α-quartz SiO2 (space group P3221), F on O's site next to P on Si's site, charge +1, spin 1/2, about C1 symmetry, nucleus: O with 1 P at 1.53 Å and 1 Si at 1.68 Å, 1.53 Å from the atom with the most spin
functional: DFT-HSE06
remark: this charge is never the stable one
p contribution to the site's PAW-sphere spin magnetisation: 0.083 electrons